First-principles data

Q: What does a mean-field microkinetic model on optB88-vdW//rev-vdW-DF2 (worse than guessing on published processes) give for thermal ALD of IrAl on Al/Ir-terminated IrAl(110) from IrCp(CO)2, then AlI3, then H2 (doses: 10 Pa for 2 s then 100 Pa for 10 s then 100 Pa for 10 s, with 5 s purges) (remark: this model missed its lab check; the model has no sink for the precursor's carbon, so any that stays limits growth; no growth of IrAl, with solid C favoured; that may be false, as this functional puts deposition too far uphill)?
A: The net per-cycle Al growth at 100 °C is 0.00 atoms/nm² and the net per-cycle Ir growth at 100 °C is 0.00 atoms/nm².

Q: What does a mean-field microkinetic model on r²SCAN+rVV10//rev-vdW-DF2 (worse than guessing on published processes) give for thermal ALD of CoAl on Al/Co-terminated CoAl(110) from Co(iPr-amd)2, then Al(CH3)2Cl, then H2 (doses: 10 Pa for 2 s then 100 Pa for 10 s then 100 Pa for 10 s, with 5 s purges, iPr-amd: N,N'-diisopropylacetamidinate) (remark: this model missed its lab check; the precursor already loosens a ligand as it lands; the model has no sink for the precursor's carbon, so any that stays limits growth; the precursor may be bound too weakly, as this method favours another spin; the slab's lower magnetic state isn't used; no growth of CoAl, with solid AlN favoured; that may be false, as this functional puts deposition too far uphill; not yet steady)?
A: The net per-cycle Al growth at 100 °C is 0.017 atoms/nm², the net per-cycle Co growth at 100 °C is 0.00 atoms/nm², the net per-cycle Al growth at 200 °C is 0.0083 atoms/nm², the net per-cycle Co growth at 200 °C is 0.0083 atoms/nm², the net per-cycle Al growth at 300 °C is 0.15 atoms/nm² and the net per-cycle Co growth at 300 °C is 0.041 atoms/nm².

Task: estimate the a mean-field microkinetic model on optB88-vdW//rev-vdW-DF2 (worse than guessing on published processes) result for thermal AB-cycle ALD of RuAl (A = RuH2(PF3)4, B = AlH(CH3)2) on Al-terminated RuAl(100) (doses: 10 Pa for 2 s then 100 Pa for 10 s, with 5 s purges) (remark: this model missed its lab check; growth from the precursor alone may be false; no growth of RuAl, with solid AlP favoured; that may be false, as this functional puts deposition too far uphill; not yet steady).
Answer: net per-cycle Al growth at 200 °C 0.048 atoms/nm² and net per-cycle Ru growth at 200 °C 0.0063 atoms/nm²

Q: What does a mean-field microkinetic model on rev-vdW-DF2 (worse than guessing on published processes) give for thermal ALD of RhAl on Al/Rh-terminated RhAl(110) from RhCp(CO)2, then AlI3, then H2 (doses: 10 Pa for 2 s then 100 Pa for 10 s then 100 Pa for 10 s, with 5 s purges) (remark: this model missed its lab check; the model has no sink for the precursor's carbon, so any that stays limits growth; by-products leave only because the model's crowding weakens their binding; self-limited growth)?
A: The net per-cycle Al growth at 200 °C is 4.0 atoms/nm², the net per-cycle Rh growth at 200 °C is 4.0 atoms/nm², the net per-cycle Al growth at 300 °C is 4.0 atoms/nm², the net per-cycle Rh growth at 300 °C is 4.0 atoms/nm², the net per-cycle Al growth at 400 °C is 4.2 atoms/nm² and the net per-cycle Rh growth at 400 °C is 4.1 atoms/nm².

Task: estimate the a mean-field microkinetic model on optB88-vdW//rev-vdW-DF2 (worse than guessing on published processes) result for thermal ALD growth of NiAl (Ni(acac)2 → Al(CH3)3 → H2) on NiAl(110) with Al/Ni termination (doses: 10 Pa for 2 s then 100 Pa for 10 s then 100 Pa for 10 s, with 5 s purges, acac: acetylacetonate) (remark: this model missed its lab check; the model has no sink for the precursor's carbon, so any that stays limits growth; saturation is unsure, as dense layers rebuild the surface; self-limited growth, off the film's composition, with solid Al2O3 favoured).
Answer: net per-cycle Al growth at 400 °C 0.59 atoms/nm² and net per-cycle Ni growth at 400 °C 0.25 atoms/nm²

Q: What does a mean-field microkinetic model on RPBE//rev-vdW-DF2 (worse than guessing on published processes) give for thermal ALD of Al3Ti on Al-terminated Al3Ti(110) from Ti(CH3)2Cp2, then AlI3, then H2 (doses: 10 Pa for 2 s then 100 Pa for 10 s then 100 Pa for 10 s, with 5 s purges) (remark: this model missed its lab check; the model has no sink for the precursor's carbon, so any that stays limits growth; etching; that may be false, as this functional puts deposition too far uphill; the amount may depend on the film's assumed reach)?
A: The net per-cycle Al growth at 300 °C is -11 atoms/nm², the net per-cycle Ti growth at 300 °C is -3.8 atoms/nm², the net per-cycle Al growth at 400 °C is -11 atoms/nm² and the net per-cycle Ti growth at 400 °C is -3.8 atoms/nm².

Task: estimate the a mean-field microkinetic model on rev-vdW-DF2 (worse than guessing on published processes) result for the three-step Ta(CH3O)5/Al(N(CH3)2)3/H2 thermal ALD process for Al3Ta on Al-terminated Al3Ta(110) (doses: 10 Pa for 2 s then 100 Pa for 10 s then 100 Pa for 10 s, with 5 s purges) (remark: this model missed its lab check; the model has no sink for the precursor's carbon, so any that stays limits growth; saturation is unsure, as dense layers rebuild the surface; no growth of Al3Ta, with solid TaC favoured; that may be false, as this functional puts deposition too far uphill; the co-reactant alone keeps depositing its own metal; not yet steady; a gap in growth may be false, as a full layer can jam in the model).
Answer: net per-cycle Al growth at 400 °C -0.025 atoms/nm² and net per-cycle Ta growth at 400 °C 0.014 atoms/nm²

Task: estimate the a mean-field microkinetic model on r²SCAN+rVV10//rev-vdW-DF2 (worse than guessing on published processes) result for thermal ALD of TiAl on Al-terminated γ-TiAl(110) from Ti(CH3)Cl3, then AlH3(N(CH3)3) (doses: 10 Pa for 2 s then 100 Pa for 10 s, with 5 s purges) (remark: this model missed its lab check; growth from the precursor alone may be false; the model has no sink for the precursor's carbon, so any that stays limits growth; some by-products' volatility is assumed; saturation is unsure, as dense layers rebuild the surface; the slab's lower magnetic state isn't used; unlimited, CVD-like growth from an endless supply of gas, off the film's composition, with solid TiC favoured; the amount may depend on the film's assumed reach; the co-reactant alone keeps depositing its own metal; the precursor alone deposits more if its residues can form a compound).
Answer: net per-cycle Al growth at 400 °C 4100 atoms/nm² and net per-cycle Ti growth at 400 °C 48 atoms/nm²